Computed values

## gas-phase reaction Ti(tBu)(OMe)3 → Ti(OMe)3 + tBu
a collision-limit estimate on ωB97M-V//PBE0-D3(BJ) results
remark: not checked against measurements; unsure, as CCSD(T) disagrees
common logarithm of an upper bound on the high-pressure-limit rate constant in s⁻¹ at 200 °C: 0.6
common logarithm of an upper bound on the high-pressure-limit rate constant in s⁻¹ at 300 °C: 4.3
common logarithm of an upper bound on the high-pressure-limit rate constant in s⁻¹ at 400 °C: 6.9

## the gas-phase reaction Zr(NMe2)3(OMe) → Zr(NMe2)2(OMe) + NMe2
a collision-limit estimate on CCSD(T)//PBE0-D3(BJ) results
remark: not checked against measurements
common logarithm of an upper bound on the high-pressure-limit rate constant in s⁻¹ at 200 °C: -20.8
common logarithm of an upper bound on the high-pressure-limit rate constant in s⁻¹ at 300 °C: -13.7
common logarithm of an upper bound on the high-pressure-limit rate constant in s⁻¹ at 400 °C: -8.7

## gas-phase reaction [In(NH2)]2 → 2 In(NH2)
a collision-limit estimate on CCSD(T)//PBE0-D3(BJ) results
remark: not checked against measurements
common logarithm of an upper bound on the high-pressure-limit rate constant in s⁻¹ at 200 °C: 4.9
common logarithm of an upper bound on the high-pressure-limit rate constant in s⁻¹ at 300 °C: 7.2
common logarithm of an upper bound on the high-pressure-limit rate constant in s⁻¹ at 400 °C: 8.8

## gas-phase reaction [TaCl5]2 → 2 TaCl5
a collision-limit estimate on CCSD(T)//PBE0-D3(BJ) results
remark: not checked against measurements
common logarithm of an upper bound on the high-pressure-limit rate constant in s⁻¹ at 200 °C: 11.5
common logarithm of an upper bound on the high-pressure-limit rate constant in s⁻¹ at 300 °C: 12.8

## gas-phase reaction BiH2(vinyl) → BiH2 + vinyl
a collision-limit estimate on ωB97M(2)//PBE0-D3(BJ) results
remark: not checked against measurements
common logarithm of an upper bound on the high-pressure-limit rate constant in s⁻¹ at 200 °C: -8.1
common logarithm of an upper bound on the high-pressure-limit rate constant in s⁻¹ at 300 °C: -3.5
common logarithm of an upper bound on the high-pressure-limit rate constant in s⁻¹ at 400 °C: -0.3

## gas-phase reaction AlCl(NMe2)2 → AlCl(NMe2) + NMe2
a collision-limit estimate on CCSD(T)//PBE0-D3(BJ) results
remark: not checked against measurements
common logarithm of an upper bound on the high-pressure-limit rate constant in s⁻¹ at 200 °C: -22.5
common logarithm of an upper bound on the high-pressure-limit rate constant in s⁻¹ at 300 °C: -15.1
common logarithm of an upper bound on the high-pressure-limit rate constant in s⁻¹ at 400 °C: -9.9

## gas-phase reaction ZrEt(NMe2)3 → Zr(NMe2)3 + Et
a collision-limit estimate on r2SCAN-D4//PBE0-D3(BJ) results
remark: not checked against measurements
common logarithm of an upper bound on the high-pressure-limit rate constant in s⁻¹ at 200 °C: -9.1
common logarithm of an upper bound on the high-pressure-limit rate constant in s⁻¹ at 300 °C: -4.1
common logarithm of an upper bound on the high-pressure-limit rate constant in s⁻¹ at 400 °C: -0.6

## gas-phase reaction LaCl3(PMe3) → LaCl3 + PMe3
a collision-limit estimate on ωB97M-V//PBE0-D3(BJ) results
remark: not checked against measurements
common logarithm of an upper bound on the high-pressure-limit rate constant in s⁻¹ at 200 °C: 5.9
common logarithm of an upper bound on the high-pressure-limit rate constant in s⁻¹ at 300 °C: 8.1
common logarithm of an upper bound on the high-pressure-limit rate constant in s⁻¹ at 400 °C: 9.7

## gas-phase reaction WCl2(OH)4 → WCl2(OH)3 + OH
a collision-limit estimate on r2SCAN-D4//PBE0-D3(BJ) results
remark: not checked against measurements
common logarithm of an upper bound on the high-pressure-limit rate constant in s⁻¹ at 200 °C: -17.5
common logarithm of an upper bound on the high-pressure-limit rate constant in s⁻¹ at 300 °C: -11.3
common logarithm of an upper bound on the high-pressure-limit rate constant in s⁻¹ at 400 °C: -6.9

## gas-phase reaction [HfH4]2 → 2 HfH4
a collision-limit estimate on ωB97M(2)//PBE0-D3(BJ) results
remark: not checked against measurements
common logarithm of an upper bound on the high-pressure-limit rate constant in s⁻¹ at 200 °C: -3.2
common logarithm of an upper bound on the high-pressure-limit rate constant in s⁻¹ at 300 °C: 0.1
common logarithm of an upper bound on the high-pressure-limit rate constant in s⁻¹ at 400 °C: 2.4

## gas-phase reaction [GaF]2 → 2 GaF
a collision-limit estimate on ωB97M-V//PBE0-D3(BJ) results
remark: not checked against measurements
common logarithm of an upper bound on the high-pressure-limit rate constant in s⁻¹ at 200 °C: 6.5
common logarithm of an upper bound on the high-pressure-limit rate constant in s⁻¹ at 300 °C: 8.2
common logarithm of an upper bound on the high-pressure-limit rate constant in s⁻¹ at 400 °C: 9.4

## gas-phase reaction Si(SiCl3)(OMe)3 → Si(OMe)3 + SiCl3
a collision-limit estimate on ωB97M(2)//PBE0-D3(BJ) results
remark: not checked against measurements
common logarithm of an upper bound on the high-pressure-limit rate constant in s⁻¹ at 200 °C: -18.5
common logarithm of an upper bound on the high-pressure-limit rate constant in s⁻¹ at 300 °C: -11.8
common logarithm of an upper bound on the high-pressure-limit rate constant in s⁻¹ at 400 °C: -7.1